DFT results

## polar Pca2_1 Hf0.5Zr0.5O2(001) slab between the N faces of two TiN(111) electrodes shorted together, 4 cation planes thick, ordered alloy, rock-salt TiN strained to fit the film, abrupt single-domain model, polarization counted from cubic fluorite, polarity named as it started, at the interface that the polarization points toward
r²SCAN+rVV10 results
remark: not checked against measurements; the film didn't stay uniform, so its phase and any polarization are only the starting ones; an electrode reconstructed; the film reconstructed here
areal density of contacts from the film's Hf to the electrode's Ti: 11.4 per nm²
shortest length of contacts from the film's Hf to the electrode's Ti: 3.20 Å
mean length of contacts from the film's Hf to the electrode's Ti: 3.52 Å